InSn (space group P4/mmm) was studied in r2SCAN (remark: doubtful: the cell and its end members may not have kept one structure), where its mixing energy relative to In and Sn in the I4/mmm structure equals 4.292 meV/atom.